DFT results

[HSE06 (relaxed in HSE06)] chlorine-on-oxygen substitutional defect in InGaZnO₄ (amorphous, low density, 5.53 g/cm³), at an O site originally bonded to Ga at 1.87 Å, In at 2.11 Å, In at 2.24 Å, In at 2.42 Å (remark: a learned potential made the glass; not checked against measurements; one site in one model; includes a lasting rearrangement of the glass): reaction energy of filling the O vacancy (negative if favourable) (from ½Cl2, charge 0 when empty and +1 when filled, Fermi level at the conduction band minimum) = -0.91 eV, reaction energy of filling the O vacancy (negative if favourable) (from ½Cl2, charge +2 when empty and +1 when filled, Fermi level at the conduction band minimum) = -1.09 eV